DFT results

Task: estimate the DFT-r2SCAN result for an O atom (bonded to 1 In, 1 Ga and 2 Zn; 3.62 Å from the defect) at interstitial H (charge -1; as H on metal; nearest metals In at 1.9 Å, In at 1.9 Å, Ga at 2.8 Å, Ga at 2.8 Å and Zn at 3.2 Å) in amorphous InGaZnO₄ (a-InGaZnO₄) (remark: not checked against measurements; a learned potential made the glass; usually not the lowest form at this charge; includes a lasting rearrangement of the glass; without the cell's charged background, about 0.2 eV higher per unit of positive charge; with the core hole its sign may differ).
Answer: initial-state O 1s core-level shift (CLS) from the mean O binding energy in the defect-free film -0.34 eV and change in the atom's initial-state O 1s binding energy on introducing the defect -0.21 eV